| Compound | Case | Method | Remark | Result |
|---|---|---|---|---|
| aqueous-phase reaction Si(OH)<sub>3</sub>-SiH<sub>3</sub> + HF in the presence of HCl (Si–Si cleavage, Si cluster model) | 1 M pre-complexed etchant, +3 explicit H2O, associative route | ωB97M-V/SMD//B3LYP-D4 | this method missed its lab check; the change with temperature is unreliable | Δ‡G at 80 °C (greatest increase from the reactants or any preceding local minimum) 99.7 kJ/mol; log10 of the reaction rate per bond in 1/s from the Eyring equation at 80 °C with the preassociated etchant complex at 1 M -1.9 |
| reaction of GeH<sub>2</sub>(SiH<sub>3</sub>)–OH (model compound for SiGe) with HF and the H<sub>3</sub>O⁺ ion that cleaves the Ge–O linkage in water | 1 M pre-complexed etchant, +3 explicit H2O, associative route | ωB97M-V/SMD//B3LYP-D4 | this method missed its lab check; the change with temperature is unreliable; rough, as its top isn't a saddle | Δ‡G at 80 °C (greatest increase from the reactants or any preceding local minimum) 34.6 kJ/mol; log10 of the reaction rate per bond in 1/s from the Eyring equation at 80 °C with the preassociated etchant complex at 1 M 7.8 |
| H<sub>3</sub>PO<sub>4</sub>-facilitated water attack on cluster-modeled SiO<sub>2</sub> (Si(OH)<sub>2</sub>F-OSiH<sub>3</sub>) with Si-O bond rupture in an aqueous medium | explicit solvation by 3 further H2O, 1 mol dm⁻³ etchant, by an associative mechanism | ωB97M-V/SMD//B3LYP-D4 | this method missed its lab check; the change with temperature is unreliable | Δ‡G at 80 °C (greatest increase from the reactants or any preceding local minimum) 68.5 kJ/mol; log10 of the pseudo-first-order Eyring rate constant per bond in s⁻¹ at 80 °C and 1 mol/L etchant 2.7; Δ‡G at 160 °C (greatest increase from the reactants or any preceding local minimum) 87.2 kJ/mol; log10 of the pseudo-first-order Eyring rate constant per bond in s⁻¹ at 160 °C and 1 mol/L etchant 2.4 |
| aqueous cleavage of the Si-O bond of Si(OCH3)2(CH=CH2)-OCH3 by acid hydrolysis with H3O⁺ | explicit solvation by 3 further H2O, 1 mol dm⁻³ etchant, by an associative mechanism | ωB97M-V/SMD//B3LYP-D4 | this method missed its lab check; the change with temperature is unreliable; probably too high, as the hydronium must stay beside the bond | Δ‡G at 80 °C (greatest increase from the reactants or any preceding local minimum) 87.6 kJ/mol; log10 of the pseudo-first-order Eyring rate constant per bond in s⁻¹ at 80 °C and 1 mol/L etchant -0.1; Δ‡G at 160 °C (greatest increase from the reactants or any preceding local minimum) 102.7 kJ/mol; log10 of the pseudo-first-order Eyring rate constant per bond in s⁻¹ at 160 °C and 1 mol/L etchant 0.6 |